Computed values

* the reaction Ru(tmm)(CO)3* → Ru(CO)3* + tmm* on Ru(10-15) precovered with 2.4 tmm per nm², 1.69 nm² cell, tmm: trimethylenemethane: harmonic transition-state theory on rev-vdW-DF2 (remark: this method missed its lab check on clean surfaces' barriers; a ligand is bound by another atom than usual; the barrier may be far too high, as the path may not begin at the reactant's lowest pose; may be too fast, as any rise to the separated fragments isn't counted) 200 °C forward rate constant, log10(k/s⁻¹) 8.6, 300 °C forward rate constant, log10(k/s⁻¹) 9.6, 400 °C forward rate constant, log10(k/s⁻¹) 10.4
* CCHCHCHCC* + O* → CCCHCHCC* + OH* step on the (100) surface of Ir: harmonic transition-state theory on RPBE//rev-vdW-DF2 log₁₀(k_1/s⁻¹), forward step, per site with θ = 1 for each adsorbed reactant, T = 200 °C -1.1, log₁₀(k_1/s⁻¹), forward step, per site with θ = 1 for each adsorbed reactant, T = 300 °C 1.5, log₁₀(k_1/s⁻¹), forward step, per site with θ = 1 for each adsorbed reactant, T = 400 °C 3.4, base-10 logarithm of the per-site reverse rate constant in s⁻¹ at 300 °C and unit coverages -1.4
* reaction Mo(CH2CHCH2)Cp(CO)2* → MoCp(CO)2* + CH2CHCH2* on Mo(321) precovered with 10.8 H per nm², simulation cell of 1.67 nm² in the surface plane: harmonic transition-state theory on r²SCAN+rVV10//rev-vdW-DF2 (remark: the same calculation in rev-vdW-DF2 missed its lab check on clean surfaces' barriers; an adsorbate's ring lies on the surface, and has nearly left its metal; may be too fast, as any rise to the separated fragments isn't counted) 200 °C forward rate constant, log10(k/s⁻¹) 4.8, 300 °C forward rate constant, log10(k/s⁻¹) 6.4, 400 °C forward rate constant, log10(k/s⁻¹) 7.6